Computed values

According to optB86b-vdW, auricupride (AuCu3) has an electronic density of states near the Fermi level (within about 0.2 eV) of 0.297 states/eV per atom and a Fermi-surface average of v_F of 8.634 10⁵ m/s. According to SOGGA, Zr4NiGaN2 (P-6m2) (+0.75% biaxial strain in the (0001) plane) has an electronic density of states near the Fermi level (within about 0.2 eV) of 0.682 states/eV per atom, an energy difference ΔE with respect to the unstrained lattice of 1.580 meV/atom and a mean in-plane stress σ_∥ (positive = tensile) of 2.016 GPa.